ordered Sc$_{0.75}$Al$_{0.25}$N [No. 13]
functional: DFT (PBEsol)
relative energy vs. I4/mmm ordering: -22.25 meV/atom